Q: What does r²SCAN give for BaHfAs2 in R-3m?
A: The a-axis length is 4.081 Å, the lattice constant c is 22.14 Å, the D_calc is 7.264 g/cc and the average nearest-neighbour interatomic distance is 2.889 Å.

Task: estimate the PBEsol result for ScHfPtPd in No. 216.
Answer: DOS within ~0.2 eV of EF 0.809 states/eV per atom, mean carrier speed at the Fermi energy 4.945 10⁵ m/s, VRH shear modulus G 38.84 GPa, Young's modulus (Voigt–Reuss–Hill average) 107.8 GPa, c11 191.9 GPa and c12 143.5 GPa

Task: estimate the PBEsol result for Nb2Ta2CN3 in Pm.
Answer: K0 335 GPa

Task: estimate the LAK result for Ag2In2Se3S in No. 6.
Answer: DOS within ~0.2 eV of EF 0.033 states/eV per atom